Calculated properties

The (110) facet of HgCu$_2$GeSe$_2$Te$_2$ (Fmm2) (11.9 Å slab) was studied in HSE06, where its electron affinity equals 4.64 eV.